Calculated properties

crystal & space group & theory & average Bader volume per Tb atom [Å3] & average Bader volume per Ga atom [Å3] & average Bader volume per Sb atom [Å3] & average Bader volume per S atom [Å3] \\
\hline
GaTb$_4$SbS$_9$ & Aea2 & r²SCAN & 16.1 & 12.0 & 21.8 & 26.1 \\